LDA predicts that MoMn$_2$N (P$\bar{6}$m2) has a magnetic moment per atom of 0.07 μ_B/atom.

GGA-PBEsol predicts that Ni2CoSn (F-43m) has a magnetic moment per atom of 0.22 μ_B/atom.

GGA-PBEsol gives tetragonal perovskite potassium manganese fluoride (I4/mcm) (remark: not the ground state) a magnetic moment per atom of 1.00 μ_B/atom.

GGA-PBEsol gives Ni$_7$Pt$_2$Pd$_2$ (C2/m) (cell parameters taken from Co$_2$Pt$_2$Ni$_7$) a magnetic moment per atom of 0.52 μ_B/atom.